1. La2NH (R-3m): r2SCAN magnetic moment 0.0 μB per atom
2. Mg2ZnO3 (Immm): HSE06 with spin-orbit coupling where it matters, at 300 K electron density-of-states effective mass (HSE06) 0.32 mₑ